{"compound": "W4O6I5Br3", "space_group": "P1", "method": "TM", "remark": "doubtful: it includes the strain energy of another functional's geometry", "energy of mixing from W2O3I4 and W2O3Br4 in the C2/m structure [meV/atom]": -4.478}